Th2BiN2 (I4/mmm): theory against experiment

Lattice constant c. Calculations give 14.14 Å with DFT (r2SCAN). Measurements give 13.62 Å ((Na,Bi)2O2Cl type).